Computed values

LaY4Au5 intermetallic (P4/mmm, tetragonal), (110) surface plane, slab thickness = 10.0 Å by HISS -> work function φ 3.27 eV
CaTlSbCl6 (P312, trigonal), neutral V_{Cl}, calculated in a cell of 27 atoms by hybrid DFT (HSE06) -> theoretical largest gap near E_F 1.874 eV, theoretical E_gap (HOMO-LUMO) 1.874 eV, net μ_spin per cell 1 Bohr magnetons, max. atomic spin moment m_s 0.566 Bohr magnetons